Computed values

compound  symmetry  functional  calculated band gap [eV]  observed
ordered Mg0.25Cd0.75S  No. 31  DFT-HSE06  2.78  -
magnesium aluminate spinel  -  an optimally tuned hybrid  8.98  -
Ni7Ir  No. 225  DFT-PBEsol  0.00  -
AgPN2  No. 122  DD-r2SCANH with spin-orbit coupling  3.77  -
HgAl2Te4  No. 82  DD-RSH-CAM with spin-orbit coupling  1.91  -
ScNbN2  No. 194  DFT-r2SCAN  0.06  -
lanthanum silver oxysulfide  No. 129  DFT-HSE06  2.38  -
Cu2ZnGeTeS3  No. 1  DFT-HSE06  1.49  -
CaMgO2  R-3m  DFT-HSE06  6.05  -
cadmium diarsenide  No. 98  optB86b-vdW  0.20  band gap 1.0 eV (approximate value, crystalline)
KTlGeSe3  No. 12  r2SCAN+rVV10  1.47  -
Sc3MgO  No. 221  DFT-r2SCAN  0.00  -
AgHgS  No. 12  DFT-HSE06  1.94  -
Ca2BiF  Cmcm  DFT-HSE06  1.01  -
Ag2CuPO4  No. 1  DFT-HSE06  1.72  -
Zr6CoBi2  No. 189  DFT-r2SCAN  0.00  -